First-principles data

SrMgZnSn2 (I-4m2) / r²SCAN / Fermi-level DOS projected onto Sr 4d orbitals (per eV per Sr atom) 0.31 / Fermi-level DOS projected onto Zn 3d orbitals (per eV per Zn atom) 0.007 / Fermi-level DOS projected onto Sn 5s orbitals (per eV per Sn atom) 0.054 / Fermi-level DOS projected onto Sn 5p orbitals (per eV per Sn atom) 0.29
Mn2Co3Ga (Cmmm) / r²SCAN / Fermi-level DOS projected onto Mn 3d orbitals (per eV per Mn atom) 0.40 / Fermi-level DOS projected onto Co 3d orbitals (per eV per Co atom) 0.44 / Fermi-level DOS projected onto Ga 4s orbitals (per eV per Ga atom) 0.033 / Fermi-level DOS projected onto Ga 4p orbitals (per eV per Ga atom) 0.15
Ni4SbAs (Imma) / r²SCAN / Fermi-level DOS projected onto Ni 3d orbitals (per eV per Ni atom) 0.65 / Fermi-level DOS projected onto Sb 5s orbitals (per eV per Sb atom) 0.066 / Fermi-level DOS projected onto Sb 5p orbitals (per eV per Sb atom) 0.35 / Fermi-level DOS projected onto As 4s orbitals (per eV per As atom) 0.045 / Fermi-level DOS projected onto As 4p orbitals (per eV per As atom) 0.37
Cu4AuZn5 (P4/mmm) / r²SCAN / Fermi-level DOS projected onto Cu 3d orbitals (per eV per Cu atom) 0.067 / Fermi-level DOS projected onto Au 5d orbitals (per eV per Au atom) 0.061 / Fermi-level DOS projected onto Zn 3d orbitals (per eV per Zn atom) 0.006
Ba6Pd2HBr3 (C2/m) / r²SCAN+rVV10 / Fermi-level DOS projected onto Ba 5d orbitals (per eV per Ba atom) 1.01 / Fermi-level DOS projected onto Pd 4d orbitals (per eV per Pd atom) 0.054 / Fermi-level DOS projected onto H 1s orbitals (per eV per H atom) 0.008 / Fermi-level DOS projected onto Br 4p orbitals (per eV per Br atom) 0.068
Ho2Pd2In (P4/mbm) / r²SCAN / Fermi-level DOS projected onto Ho 5d orbitals (per eV per Ho atom) 0.59 / Fermi-level DOS projected onto Pd 4d orbitals (per eV per Pd atom) 0.12 / Fermi-level DOS projected onto In 5s orbitals (per eV per In atom) 0.036 / Fermi-level DOS projected onto In 5p orbitals (per eV per In atom) 0.58
ScNiAl4 (Cmcm) / r²SCAN / Fermi-level DOS projected onto Sc 3d orbitals (per eV per Sc atom) 0.65 / Fermi-level DOS projected onto Ni 3d orbitals (per eV per Ni atom) 0.24 / Fermi-level DOS projected onto Al 3p orbitals (per eV per Al atom) 0.19
Sr3Ni2Zn2P4 (P-3m1) / r²SCAN / Fermi-level DOS projected onto Sr 4d orbitals (per eV per Sr atom) 0.16 / Fermi-level DOS projected onto Ni 3d orbitals (per eV per Ni atom) 1.20 / Fermi-level DOS projected onto Zn 3d orbitals (per eV per Zn atom) 0.002 / Fermi-level DOS projected onto P 3p orbitals (per eV per P atom) 0.29
Ba2SrSn2As4 (C2/m) / r²SCAN+rVV10 / Fermi-level DOS projected onto Ba 5d orbitals (per eV per Ba atom) 0.082 / Fermi-level DOS projected onto Sr 4d orbitals (per eV per Sr atom) 0.031 / Fermi-level DOS projected onto Sn 5s orbitals (per eV per Sn atom) 0.10 / Fermi-level DOS projected onto Sn 5p orbitals (per eV per Sn atom) 0.098 / Fermi-level DOS projected onto As 4s orbitals (per eV per As atom) 0.014 / Fermi-level DOS projected onto As 4p orbitals (per eV per As atom) 0.10
Y9Pt13 (C2/m) / r²SCAN / Fermi-level DOS projected onto Y 4d orbitals (per eV per Y atom) 0.36 / Fermi-level DOS projected onto Pt 5d orbitals (per eV per Pt atom) 0.14
LaZn2Ga2 (I4/mmm) / r²SCAN / Fermi-level DOS projected onto La 5d orbitals (per eV per La atom) 0.47 / Fermi-level DOS projected onto La 4f orbitals (per eV per La atom) 0.083 / Fermi-level DOS projected onto Zn 3d orbitals (per eV per Zn atom) 0.010 / Fermi-level DOS projected onto Ga 4s orbitals (per eV per Ga atom) 0.022 / Fermi-level DOS projected onto Ga 4p orbitals (per eV per Ga atom) 0.28
MgAg2Au6 (C2/m) / r²SCAN / Fermi-level DOS projected onto Ag 4d orbitals (per eV per Ag atom) 0.045 / Fermi-level DOS projected onto Au 5d orbitals (per eV per Au atom) 0.072